Formula & Symmetry & System & Method & Remark & Result \\
\hline
Mg3Se2S & Pm & - & GGA-PBEsol & - & energy of formation -1.28 eV/atom \\
NbIr8 & I4/mmm & neutral Vac_Ir defect (next to 11 Ir and 1 Nb), 27-atom cell, Nb-rich & GGA-PBEsol & - & defect formation energy 2.53 eV \\
Cs2NaScH6 & Fm-3m & - & HSE & - & calculated widest gap near the Fermi level 4.223 eV; calculated gap between filled and empty levels 4.223 eV \\
TaSn2S4Se2 & - & Cl substituting for S (next to 3 Sn) in a sheet, 1 in 12 & HSE & - & density of states within about 0.4 eV of the Fermi level 0.217 states/eV per atom \\
TaCuGe & Pnma & (001) slab, 11.1 Å film & HSE & - & density of states within about 0.2 eV of the Fermi level 0.341 states/eV per atom \\
In3Ga2As2Sb3 & R3m & Te_As defect (next to 4 In), 1 in 8 & mBEEF & doubtful: it includes the strain energy of another functional's geometry & substitution energy 0.29 eV \\
Au9AgIn2 & P4/mmm & neutral Ag-on-Au antisite (site 3 of 4), 24-atom cell & r²SCAN & - & density of states within about 0.4 eV of the Fermi level 0.295 states/eV per atom \\
ZrCo4Cu & F-43m & Pd_Cu defect, 1 in 4 & optB86b-vdW & - & density of states within about 0.4 eV of the Fermi level 1.256 states/eV per atom; spin polarisation near the Fermi level -61.39 %; net spin moment of the cell 18.79 μB; largest spin moment on one atom 1.285 μB \\